Computed values

Task: estimate the HSEsol result for Rh$_3$Mg$_2$Ga in P4/mmm.
Answer: calculated E$_{gap}$ 0.00 eV

Q: What does PBEsol+DMFT give for Fe$_2$Ge(001) in I4/mmm (11.6 Å film)?
A: The calculated E$_{gap}$ is 0.00 eV.

Q: What does HSE06 give for Ba$_2$CrO$_3$F in P4/nmm?
A: The calculated E$_{gap}$ is 3.48 eV.

Q: What does PBEsol give for IrCo$_4$Ag$_3$(11$\bar{2}$0) in P3m1 (6.7 Å film)?
A: The calculated E$_{gap}$ is 0.00 eV.

Task: estimate the r2SCAN result for Nb$_5$V(010) in C2/m (13.6 Å film).
Answer: calculated E$_{gap}$ 0.00 eV

Task: estimate the LDA result for SrCoNiP$_2$ in I$\bar{4}$m2.
Answer: calculated E$_{gap}$ 0.00 eV

Task: estimate the HSE06 result for the (100) surface of CaMnSb2 in P4/nmm (10.7 Å film) (remark: not the ground state).
Answer: calculated E$_{gap}$ 0.00 eV

Q: What does r2SCAN give for In3Al2GaSb6 in P31m?
A: The calculated E$_{gap}$ is 0.48 eV.

Task: estimate the PBEsol result for Cs$_2$TcBr$_4$I$_2$(100) in I4/mmm (3.9 Å film).
Answer: calculated E$_{gap}$ 0.00 eV

Q: What does HSE06 give for TiVO$_4$(010) in Imm2 (7.5 Å film)?
A: The calculated E$_{gap}$ is 1.48 eV.

As measured, Sb2Te3 (tetradymite, R-3m) has a band gap of 0.3 eV (298 K).
Q: What does HSE06 give for Sb$_2$Te$_3$ in C2/m?
A: The calculated E$_{gap}$ is 0.37 eV.

Q: What does r²SCAN+SOC give for Ba$_2$SrCa(11$\bar{2}$0) in R3m (8.3 Å film)?
A: The calculated E$_{gap}$ is 0.00 eV.